Task: estimate the hybrid DFT (HSE06) result for orthorhombic intermetallic TaPd₂ (space group Immm) ((001) biaxial strain, ε = +2.4%) (remark: doubtful: the average over energy may be far from the value at the Fermi level itself, and can even change the other way).
Answer: density of states within about 0.2 eV of the Fermi level 0.454 states/eV per atom